Calculated properties

Formula & Case & Functional & Remark & Ru 3d5/2 chemical shift referenced to the substrate's own Ru 3d5/2 line [eV] \\
\hline
clean RuAl(110) surface & surface Ru atom (bonded to 6 Al and 4 Ru, and to Cl of the adsorbate; 0.2 Å above the adsorbate-free surface's top heavy atom; one of 3 alike) beside intact adsorbed SnCl4, coverage 1.00 per nm² & PBEsol ΔSCF on r²SCAN+rVV10 geometries & its lab check passed, but had no case like this; partly dissociated, with a bond stretched by over 18%; at best metastable, as a reacted form is lower & 0.17 \\